DFT results

Within GGA-PBEsol, Ni2TaAl3 (Cmmm) (in the unit cell of Ti2TaAl3) is found to have a computed energy gap of 0.00 eV.
Within GGA-PBEsol, Sr2Se3 (I4_1md) is found to have a computed energy gap of 0.21 eV.
wurtzite ZnSe (P6_3mc) (under biaxial strain of -4.5% in the (10-10) plane) was studied in HSE, where its computed energy gap equals 2.54 eV. Experiment gives unstrained ZnSe (wurtzite, P63mc) a band gap of 2.79 eV (300 K, direct, light polarized normal to c, photoconductivity).
Within HSE, ordered InP0.4As0.2Sb0.4 (R3m) is found to have a computed energy gap of 0.00 eV.
K2TeSOF4 (Cm) was studied in DD-RSH-CAM+SOC, where its computed energy gap equals 6.22 eV.
KBeP (P-6m2) was studied in HSEsol, where its computed energy gap equals 1.78 eV.
Sb2Se2Te (C2/m) was studied in HISS, where its computed energy gap equals 0.82 eV.
MgGeO2 (P63mc) was studied in DSH, where its computed energy gap equals 2.98 eV.
Within B3PW91, ordered Cd0.75Hg0.25Te (R3m) is found to have a computed energy gap of 1.14 eV. As measured, Cd0.75Hg0.25Te (alloy, F-43m) has an optical gap of 1.03 eV (film, electrodeposited, annealed at 300 C, optical absorption).
Within GGA-PBEsol, V6Mo (R-3) (ε_biax = +3% in the (0001) plane, all other strains zero) is found to have a computed energy gap of 0.00 eV.
A15 V3As (Pm-3n) was studied in HSEsol, where its computed energy gap equals 0.00 eV. Experimentally, it has a band gap of 0 eV (A15, a metal, no gap).
TaMo5Rh2 (P-4m2) (in the unit cell of TaV5Rh2) was studied in HSE03+SOC, where its computed energy gap equals 0.00 eV.
CsH2PO3S (Cm) was studied in r2SCAN50, where its computed energy gap equals 8.59 eV.
Zn2HfO4 (Fd-3m) was studied in HSE, where its computed energy gap equals 4.41 eV.
DyV2O6 (P-31m) was studied in HSE, where its computed energy gap equals 0.00 eV.
SnSiO4 (Cmmm) (+1.5% shear strain between [001] and [010]) was studied in GGA-PBEsol, where its computed energy gap equals 2.07 eV.
Within HSE, ordered Mg0.5Cd0.5SiSb1.5As0.5 (P1) is found to have a computed energy gap of 1.28 eV.
Within PBE0, Ag2Cu2TiTe4 (I-42m) is found to have a computed energy gap of 2.33 eV.
Within DFT-LDA, K2RbBiF6 (R3) (under biaxial strain of +1% in the (11-20) plane) is found to have a computed energy gap of 4.83 eV.
Within HSE, AuCuAsO4 (I-4) (remark: doubtful: a missing or small moment may come from starting with too little spin, or none) is found to have a computed energy gap of 0.00 eV.
ZnAl4As4S (R3m) (under biaxial strain of +1.6% in the (0001) plane) was studied in HSE, where its computed energy gap equals 2.23 eV.
Within PBEsol+DMFT, Co2Si (Fm-3m) (under biaxial strain of +2% in the (001) plane) is found to have a computed energy gap of 0.00 eV. In experiments on unstrained Co2Si (Pnma), the band gap is 0 eV (metallic, no gap).
Within DFT-LDA, ZnS (P3m1) (ε_biax = +2% in the (11-20) plane, all other strains zero) is found to have a computed energy gap of 1.67 eV. As measured, unstrained ZnS (phase not stated) has a band gap of 3.66 eV (direct, bulk).
Within vdW-DF3-opt1, HgMoO4 (C2/c) is found to have a computed energy gap of 2.05 eV.